crystal & space group & case & theory & remark & result \\
\hline
interstitial H atom near the interface of a HfO$_{2}$ layer on Ge(001) & - & 0.2 Å into the Ge from interface 1, the upper (001) face of Ge against HfO2, bonded to 1 O at charge +1, bonded to 1 O at charge -1, Fermi level at the VBM of Ge, against H2 molecules & r²SCAN & one site in one model; includes a wider rearrangement of the stack; not checked against measurements & E^f (q = +1) -1.62 eV \\
β-Si$_{3}$N$_{4}$(0001) functionalized with NH$_{2}$ at 6.0/nm² and NH at 6.0/nm² & - & band of the antisymmetric N-H stretch of NH2 bonded to Hf (the lower in wavenumber of 2 such; one mode per cell) at the reacting site after the step N-H* + N-Hf(NH2)3* → (N)2Hf(NH2)2* + NH3 (earlier: HfCl4 binds at N-H and loses Cl as HCl, then NH3 replaces the grafted group's Cl with NH2, releasing HCl (three times)), 1.5 nm² cell & GGA-PBEsol & not checked against measurements; the product may have lower forms & out-of-plane IR intensity per cell 0.0 km/mol \\
the gas-phase protolysis Ta(CH3O)2Br3 + CH3OH → Ta(CH3O)3Br2 + HBr & - & - & transition-state theory with Eckart tunneling on ωB97M-V//ωB97X-D3(BJ) & this method missed its lab check on rates & base-10 logarithm of the limiting high-pressure rate constant k$_{∞}$ in cm³ molecule⁻¹ s⁻¹ at 100 °C -14.2; base-10 logarithm of the limiting high-pressure rate constant k$_{∞}$ in cm³ molecule⁻¹ s⁻¹ at 200 °C -14.3; base-10 logarithm of the limiting high-pressure rate constant k$_{∞}$ in cm³ molecule⁻¹ s⁻¹ at 300 °C -14.3; base-10 logarithm of the limiting high-pressure rate constant k$_{∞}$ in cm³ molecule⁻¹ s⁻¹ at 400 °C -14.3 \\
the gas-phase reaction Cr(CO)5(PH3) → Cr(CO)4(PH3) + CO & - & - & a collision-limit estimate on ωB97M(2)//PBE0-D3(BJ) & not checked against measurements & log10 k$_{∞}$ (s⁻¹), upper bound, 200 °C -2.5; log10 k$_{∞}$ (s⁻¹), upper bound, 300 °C 1.2; log10 k$_{∞}$ (s⁻¹), upper bound, 400 °C 3.8 \\
bare (110)-oriented NiAl surface & - & ordered monolayer of the amine C12H27N (R-NH2 → RNH2*, R = dodecyl) & r²SCAN+rVV10 on rev-vdW-DF2 geometries & this kind of calculation missed its lab check & optimal packing density in terms of energy per molecule, comparing 3.46 and 4.33 3.46 molecules/nm² \\
monoclinic HfO2 & P21/c & N on O's site next to N on O's site, in its lowest form at each charge & r²SCAN & not checked against measurements & Ω$_{rel}$ for q = +3 with E$_{F}$ at the valence-band maximum 3.7 Å^3; relaxation volume for q = +3, E$_{F}$ at the CBM 6.3 Å^3 \\
uncovered Pt(111) surface & - & reaction O2 → O* + O* (dissociative adsorption), 1.07 nm² cell & r²SCAN+rVV10 & this method missed its lab check on barriers & reverse barrier 0.57 eV \\
H-terminated Ge(110) except at the reaction site & - & reaction SiH2Br2(g) → SiH2Br* + Br* (dissociative adsorption) at two bonded surface atoms (bare Ge and bare Ge), 1.36 nm² cell & transition-state theory on r²SCAN+rVV10 & this method missed its lab check on barriers & log10(rate/s⁻¹) per free site from the gas at 1 Torr, 300 °C 1.4; log10(rate/s⁻¹) per free site from the gas at 1 Torr, 400 °C 1.3; log10(rate/s⁻¹) per free site from the gas at 1 Torr, 500 °C 1.2; log10(k/s⁻¹) from the adsorbed state at 300 °C 9.7; log10(k/s⁻¹) from the adsorbed state at 400 °C 10.0; log10(k/s⁻¹) from the adsorbed state at 500 °C 10.2 \\
tetragonal CuAl$_{2}$ (copper dialuminide) & I4/mcm, #140 & freestanding 1.12 nm (101) film, 18 atomic layers, both faces Al-terminated and cut 0.34 Å above the next Cu layer, with 4.3 N atoms/nm² adsorbed in an ordered layer on the top face, 300 K, current along [010] & r²SCAN & not checked against measurements; partly reconstructed from the ideal cut & ballistic-limit G/W (chemical potential shift Δμ = -0.2 eV) 7.02 G₀/nm; ballistic-limit G/W (chemical potential shift Δμ = -0.1 eV) 6.26 G₀/nm; ballistic-limit G/W (chemical potential shift Δμ = +0.1 eV) 5.90 G₀/nm; ballistic-limit G/W (chemical potential shift Δμ = +0.2 eV) 5.74 G₀/nm \\
a-SiCN:H with 21 at.% H (modeled as Si$_{46}$N$_{32}$C$_{26}$H$_{28}$) & - & reaction Si-C + HCl → Si-Cl + H-C of one molecule with one Si-C bond, at one 1.92 Å bond picked as typical, with the attacked Si bonded to 1 H, 1 N and 2 C, and the leaving C to 4 Si at angles of 97°, 111° and 119° to the bond & r²SCAN+rVV10 & the glass is a bond-switching model; this glass's gap and easiest reactions may be those of defects; the molecule splits at another bond first & ZPE correction to the reaction energy (from the gas-phase molecule and pristine glass) 0.16 eV \\
wurtzite AlN & P63mc & Ti on Al's site, charge -1, 2 unpaired electrons, no free-carrier scattering, 1e20 defects/cm³ & r²SCAN + T-matrix and Boltzmann transport & this method missed its lab check on dopants that give free carriers; the defect's scattering is probably a little low; leaves out scattering by the defect's spin or reorientation & average inverse relaxation time for phonon-defect scattering at 2 THz (force-constant change ΔK only) 0.56 ns⁻¹; average inverse relaxation time for phonon-defect scattering at 3 THz (force-constant change ΔK only) 3.9 ns⁻¹; average inverse relaxation time for phonon-defect scattering at 4 THz (force-constant change ΔK only) 39 ns⁻¹; average inverse relaxation time for phonon-defect scattering at 6 THz (force-constant change ΔK only) 100 ns⁻¹; average inverse relaxation time for phonon-defect scattering at 8 THz (force-constant change ΔK only) 98 ns⁻¹; average inverse relaxation time for phonon-defect scattering at 12 THz (force-constant change ΔK only) 77 ns⁻¹ \\
non-crystalline In-Zn oxide of metal composition In:Zn = 2:1 & - & O atom (bonded to 3 In; to 3 In and 1 Zn without the defect; 3.84 Å from the defect) at interstitial H (charge -1; as a hydroxyl; nearest metals In at 2.4 Å, In at 2.7 Å, In at 2.7 Å, In at 2.8 Å and Zn at 2.8 Å) & LAK on r²SCAN geometries & such values missed their lab check; a learned potential made the glass; the structure isn't a minimum in HSE06; it may ionize in a larger cell; metals trap two of the electrons, and in HSE06 such forms are almost never as stable as charge +1 & oxygen-17 quadrupolar coupling C_Q -4.15 MHz \\
heavily doped InSb (F-43m) with 3.12% substitution of In by Hg ([Hg] = 4.5×10²⁰ cm⁻³) & - & periodic array of neutral dopants, at the undoped r2SCAN+rVV10 lattice & r²SCAN & not checked against measurements & mean stress-free linear lattice strain -0.054 %; dopant lattice expansion coefficient β = (Δa/a)/N -1.19 Å^3; calculated ΔE$_{g}$ from dopant-induced strain only 0.010 eV \\
bare tetragonal SrTiO3(001), SrO-ended & - & ordered monolayer of the amine C6H7N (R-NH2 → RNH2*, R = phenyl), 4.95 molecules per nm², 3 per cell & rev-vdW-DF2 & protons moved, so the layer isn't quite the equation's product & average number of bonds to the surface 1 per molecule; average N(molecule)–Sr(surface) bond distance 2.77 Å \\
hydroxylated hexagonal La$_{2}$O$_{3}$(0001) (10.0 OH nm⁻²) & - & reaction O-H* + O-Zr(C5H5)(NMe2)2* → (O)2Zr(C5H5)(NMe2)* + HNMe2 (later ligand exchange; following O-H* + ZrCp(NMe2)3 → O-Zr(C5H5)(NMe2)2* + HNMe2; the grafted Zr is bonded to one O and one OH of the surface), 1.20 nm² cell & r²SCAN+rVV10 & other bonds change too & zero-point correction to the activation barrier, from the start of the path -0.09 eV \\
non-crystalline In-Ga oxide of metal composition In:Ga = 1:2 & - & Ga atom (bonded to 4 O; to 5 O without the defect; 2.08 Å from the defect) at an O vacancy (charge +2; the missing O was bonded to 1 In and 2 Ga; nearest metals Ga at 2.1 Å, In at 2.1 Å, Ga at 2.2 Å, Ga at 2.6 Å and Ga at 3.4 Å) & r²SCAN & not checked against measurements; a learned potential made the glass; without the cell's charged background, about 0.2 eV higher per unit of positive charge; with the core hole its sign may differ & initial-state Ga 1s core-level binding energy shift relative to the Ga average in the defect-free film 0.48 eV; Ga 1s binding energy shift without final-state effects, relative to the same atom in the absence of the defect 0.11 eV \\